Computed values

At the r2SCAN+rVV10 level, Y6MoSb2 (P-62m) shows a ΔH_f of -0.62 eV atom⁻¹.

At the r2SCAN+rVV10 level, C14H14O2Se2 (P-1) shows a ΔH_f of -0.12 eV atom⁻¹.

At the r2SCAN level, Al2ZnPdIr2Zr3 (No. 38) shows a ΔH_f of -0.89 eV atom⁻¹.

At the r2SCAN level, MgZn3Ga2 (Immm) shows a ΔH_f of -0.05 eV atom⁻¹.

At the r2SCAN level, Au4Cu15Mn (No. 123) shows a ΔH_f of -0.04 eV atom⁻¹.

According to r2SCAN+U, Ni2CrSnO6 (R3) has a ΔH_f of -1.64 eV atom⁻¹.

At the r2SCAN level, Rb2Tl2ZnF6 (C2/m) shows a ΔH_f of -2.42 eV atom⁻¹.

At the r2SCAN level, LaZrCo10 (Pmmm) shows a ΔH_f of -0.02 eV atom⁻¹.

According to r2SCAN+rVV10, K2B2S5 (No. 62) has a ΔH_f of -0.91 eV atom⁻¹.

At the r2SCAN level, Zr2TiAg (P4/mmm) shows a ΔH_f of -0.05 eV atom⁻¹.

According to r2SCAN+rVV10, C13H11Cl2N2Sb (No. 11) has a ΔH_f of -0.12 eV atom⁻¹.

At the r2SCAN+U level, Fe8Co3ZnO16 (No. 115) shows a ΔH_f of -1.62 eV atom⁻¹.

According to r2SCAN, Bi4Ta3O14 (C2/c) has a ΔH_f of -2.17 eV atom⁻¹.

According to r2SCAN, AuPtRh2Sc4 (No. 166) has a ΔH_f of -1.04 eV atom⁻¹.

At the r2SCAN+rVV10 level, ordered BiSb0.5As0.5 (No. 160) shows a ΔH_f of 0.03 eV atom⁻¹.

At the r2SCAN level, Pd4SrGe12 (No. 204) shows a ΔH_f of -0.20 eV atom⁻¹.

According to r2SCAN+U, VMg3Cs2F12 (No. 12) has a ΔH_f of -3.48 eV atom⁻¹.

At the r2SCAN level, CaBiTiP3O12 (No. 161) shows a ΔH_f of -2.56 eV atom⁻¹.

At the r2SCAN level, KCdN3O6 (No. 146) shows a ΔH_f of -0.70 eV atom⁻¹.

At the r2SCAN level, half-Heusler ZrCoSb (F-43m) shows a ΔH_f of -0.77 eV atom⁻¹.

At the r2SCAN level, InPtPd4Ge (No. 123) shows a ΔH_f of -0.50 eV atom⁻¹.

At the r2SCAN level, Mo2AlNaO8 (No. 15) shows a ΔH_f of -2.40 eV atom⁻¹.

At the r2SCAN level, KNaAmNbO5 (P4/nmm) shows a ΔH_f of -2.78 eV atom⁻¹.

According to r2SCAN+rVV10, Bi2AlTe2BrCl4 (C2/c) has a ΔH_f of -1.12 eV atom⁻¹.